Simulation summary

According to r2SCAN, Co3In (space group P4/nmm) has a volume of 14.5 Å³/atom.

According to r2SCAN, NaCu2F6 (space group C2/m) (remark: the magnetic order is undecided) has a net moment of 0.33 μB/atom.

At the r2SCAN+rVV10 level, Ta2O5(CO2) (space group P1) shows a density of 5.94 g/cm³, an energy above competing phases of 105 meV/atom and a cohesive energy of 6.94 eV/atom.

At the PBEsol+DMFT at 600 K with a fixed double counting level, VRh2Be (space group Fm-3m) (double counting: fixed, bands: pbesol, kelvin: 600) shows a magnetic ions' share of the states at the poorer edge of the gap by DMFT, taken as 0 if there is no gap or a wide band sets it of 0.00 %.

At the HSE06 level, Fe4MgO7 (space group C2/c) shows a net moment of 0.00 μB/atom.

At the r2SCAN level, Ba4CuN3 (space group P2/m) shows a largest atomic moment of 0.23 μB, a magnetisation of 0.00 T, a size of the spin polarisation at Fermi level of 41 % and a lead of parallel spins over the best other order of -59 meV per magnetic atom.

According to r2SCAN, As2BaHg2O8 (space group C2/m) has a shear modulus of 17 GPa and a Young's modulus of 46 GPa.

According to r2SCAN+rVV10, Sb2SiS5 (space group P21) has an energy of formation of -0.45 eV/atom.

According to r2SCAN+U, α-Cu2O7V2 has a shear modulus of 31 GPa and a Young's modulus of 81 GPa.

At the r2SCAN level, Mo2O7Zn (space group P-1) shows a shear modulus of 34 GPa and a Young's modulus of 84 GPa.

At the r2SCAN+rVV10 level, C2Cu4MnS2 (space group P-1) shows a volume of 14.2 Å³/atom.

According to HSE06, Al4MgO12TiY2 (space group Pm) has a calculated band gap of 4.40 eV.

According to r2SCAN+DMFT at 600 K with a fixed double counting, Co3Si5 (space group P-4n2) has a magnetic ions' share of the states at the poorer edge of the gap by DMFT, taken as 0 if there is no gap or a wide band sets it of 0.00 %.

At the r2SCAN level, GaSiTh (space group I41md) shows an energy of formation of -0.65 eV/atom.

At the r2SCAN+rVV10 level, Ga2GeSb (space group I-42d) shows a net moment of 0.00 μB/atom.

At the r2SCAN+rVV10 level, AuS3Sb (space group Pnma) shows a density of 6.13 g/cm³, an energy above competing phases of 194 meV/atom and a cohesive energy of 3.17 eV/atom.